Zn3Se2Te [I-4m2, #119], under uniaxial strain of +3% in the [100] direction, other dimensions fixed
functional: PBEsol
conduction-band effective mass: 0.08 m_0

HfPbS3 [Pm-3m, #221]
functional: WC
conduction-band effective mass: 0.23 m_0